formula; space group; case; functional; remark; effective mass of electrons [m0]; expt.
monoclinic HfPtS4; P2/m; -; vdW-DF-C09; -; 0.43; -
tetragonal CsPbClBr2; P4/mmm; -; DFT-PBEsol; -; 0.22; -
orthorhombic Mn4Se3Te; Pmm2; -; optB88-vdW+U; doubtful; 0.76; -
orthorhombic BaPbTi2O6; Amm2; -; RPBE; -; 1.17; -
cubic Na3BiSe3; P213; at 0.5 GPa; DFT-r2SCAN; -; 0.87; -
monoclinic Lu2TaNbO8; P2; -0.75% uniaxial strain along [100]; DFT-PBE; -; 3.97; -
trigonal K2PtC2; P-3m1; +5.4% shear strain between [11-20] and [1-100]; DFT-PBEsol; doubtful; 0.23; -
orthorhombic GaC2N; P2221; -; rSCAN; -; 0.61; -
tetragonal GeSiC2; P-4m2; -2.25% biaxial strain in the (001) plane, other dimensions held; DFT-PBE; -; 0.30; -
rhombohedral Li2TaNbO6; R-3; -0.75% uniaxial strain along [0001]; DFT-PBE; -; 0.62; -
tin(II) sulfide; -; two-dimensional structure; optB86b-vdW; -; 0.87; -
zinc-blende GaP; F-43m; +2.4% biaxial strain in the (001) plane, other dimensions held; GLLB-SC; -; 0.11; unstrained GaP (F-43m): electron mass 0.35 m_e (298 K)
rhombohedral SrGa2PbO6; R-3; at 3 GPa; DFT-PBEsol; -; 0.37; -
ZnPb3O4; P4mm; +1% uniaxial strain along [100]; revPBE+D3(BJ); -; 0.37; -
tetragonal aluminium tantalate; I-4m2; -; WC; doubtful; 0.55; -
K2TaNbO6; P4/mmm; at 4 GPa; rSCAN; doubtful; 0.42; -